First-principles data

According to r2SCAN meta-GGA, a neutral Zn-on-Cd antisite in CdZnGeO4 [Cmcm] (28-atom cell) has an average outward movement of the atoms coordinating the defect site of -0.093 Å and a maximum atomic displacement in the host lattice of 0.101 Å. According to r2SCAN meta-GGA, Hg_Al (site 1 of 2) in triclinic Al3Ru5Ta2 [P-1] (1 in every 9 substituted) has an electronic density of states near the Fermi level (within about 0.4 eV) of 0.402 states/eV per atom. At the DFT (PBEsol) level, Cu_Co in tetragonal CoBa2Si2O7 (1 in every 4 substituted) shows a net magnetic moment of the simulation cell (spin only) of 10 μB and a highest spin moment of any atom of 2.523 μB. According to DFT (PBEsol), neutral Cu_Ir in cubic CuCoIrSi [F-43m] (32-atom simulation cell) has an average outward movement of the atoms coordinating the defect site of -0.042 Å and a maximum atomic displacement in the host lattice of 0.118 Å. At the DFT (PBEsol) level, the (010) surface of NdY3S6 [P21/m] (5.9 Å film) shows a net spin moment of 0.30 μB/atom. According to DFT (PBEsol), the (110) tetragonal Mn2NbHf surface [P4/mmm] (4.3 Å slab) has an electronic density of states near the Fermi level (within about 0.2 eV) of 1.355 states/eV per atom, a spin polarisation near the Fermi level of -39.71 % and a highest spin moment of any atom of 1.734 μB. According to v2-sregTM, the (100) tetragonal Sc5Sb4S surface [I4/mmm] (8.1 Å slab) has an electronic density of states near the Fermi level (within about 0.2 eV) of 0.467 states/eV per atom. At the r2SCAN meta-GGA level, the (0001) surface of eta-TiNi3 [P63/mmc] (14.4 Å film) shows a mean nearest-neighbour (NN) spacing of 2.464 Å, a slab thickness d between the centres of the outermost atoms of 12.31 Å and a shortest nearest-neighbor distance of 2.422 Å. According to MACE-MPA-0 (machine-learned potential), monoclinic Zn2Ca3BaN2Sb2 [Pm] has a ΔEf of -0.76 eV per atom. At the DFT (PBEsol) level, neutral V_Mn (4-fold site) in cubic Mn7LaO12 (40-atom simulation cell) shows an electronic density of states near the Fermi level (within about 0.4 eV) of 0.285 states/eV per atom, a spin polarisation near the Fermi level of 34.83 %, a net magnetic moment of the simulation cell (spin only) of 48.92 μB and a highest spin moment of any atom of 3.482 μB. According to HSE06 hybrid DFT, neutral V_In in tetragonal InPd2O4 [I41/a] (vs. pure elements, 28 atoms/cell) (remark: doubtful: it includes the strain energy of another functional's geometry) has a defect formation energy of 9.61 eV. At the DFT (PBEsol) level, Sr2Pd4ZnSi3 [P-4m2] shows a bulk modulus of 105 GPa. At the DFT (PBEsol) level, the (11-20) rhombohedral ZnHf2C surface [R-3m] (6.5 Å slab) shows an E_vac − EF of 3.33 eV. At the DFT (PBEsol) level, Nb_Si in orthorhombic HgCu2SiSe4 [Pmn21] (1 in every 4 substituted) shows a calculated largest spacing between adjacent energy levels near the Fermi level of 0.213 eV and a calculated energy gap between occupied and unoccupied states of 0.000 eV. According to DFT-LDA, ZrTiSi2Te2 [P4mm] has an electronic density of states near the Fermi level (within about 0.4 eV) of 0.284 states/eV per atom. At the WC level, Zr_Hf in orthorhombic Al3Ti2Hf2 [Cmmm] (1 in every 8 substituted) shows an electronic density of states near the Fermi level (within about 0.4 eV) of 0.627 states/eV per atom. According to r2SCAN meta-GGA, trigonal TlBaAs [P3m1] has a ΔEf of -0.87 eV per atom. According to r2SCAN meta-GGA, the (100) orthorhombic ZnCaBaP2 surface [Cmc21] (4.2 Å slab) has a surface energy of 0.75 J m-2. According to r2SCAN meta-GGA, Mn2IrCo2AuAl2 [P-4m2] has an electronic density of states near the Fermi level (within about 0.4 eV) of 0.272 states/eV per atom, a spin polarisation near the Fermi level of 57.63 % and a highest spin moment of any atom of 3.621 μB. At the r2SCAN meta-GGA level, Sr substituting for La in LaZnAl2Si [I4mm] (1 in 9) shows a substitution energy of 0.72 eV. According to DFT (PBEsol), cubic quadruple perovskite CdMn7O12 has an electronic density of states near the Fermi level (within about 0.4 eV) of 0.353 states/eV per atom, a spin polarisation near the Fermi level of -2.05 % and a highest spin moment of any atom of 3.401 μB. At the HSE12 level, an isolated sheet of monoclinic GaInSe3 [P21/m] (4-layer) shows an EA of 4.67 eV. At the optB86b-vdW level, a thin film exposing the (100) face of Pd8SbTe2 (thickness ≈ 7 Å, indices referred to the ordered cell) shows an electronic density of states near the Fermi level (within about 0.2 eV) of 0.396 states/eV per atom. Measurements on In2O3 (Ia-3) find a band gap of 2.7 eV. According to HSE06 hybrid DFT, bixbyite In2O3 [Ia-3] has a calculated largest spacing between adjacent energy levels near the Fermi level of 2.569 eV and a calculated energy gap between occupied and unoccupied states of 2.569 eV. At the HSE06 hybrid DFT level, Si_B in rhombohedral InSrB2O6 [R-3] (1 in every 8 substituted) shows an electronic density of states near the Fermi level (within about 0.4 eV) of 0.333 states/eV per atom. At the DFT-LDA level, the (100) tetragonal SnLaMg2Ge surface [I4mm] (13.2 Å slab) (remark: doubtful: it includes the strain energy of another functional's geometry) shows a surface energy of 1.12 J m-2. According to r2SCAN+rVV10, the (010) surface of Ca2PbSnO6 [P21/c] (8.7 Å film) has a valence band maximum below the vacuum level of 6.44 eV. According to r2SCAN meta-GGA, the (11-20) rhombohedral Nb2TaC2 surface [R-3m] (4.7 Å slab) has a surface energy of 3.30 J m-2. According to DFT (PBEsol), the (001) orthorhombic Pt3La3P2 surface [Cmcm] (7.7 Å slab) has an electronic density of states near the Fermi level (within about 0.2 eV) of 0.657 states/eV per atom. According to DFT (PBEsol), the (100) tetragonal Ti2Sc2Ge2N surface [I4/mmm] (8.0 Å slab) has a calculated band-gap energy of 0.00 eV. According to HSE06 hybrid DFT, S_O in tetragonal LaBaO [P4/nmm] (1 in every 8 substituted) has an electronic density of states near the Fermi level (within about 0.4 eV) of 0.935 states/eV per atom. At the r2SCAN meta-GGA level, the (010) orthorhombic GaZn5Ca6 surface [Cmmm] (7.6 Å slab) shows an E_vac − EF of 3.10 eV.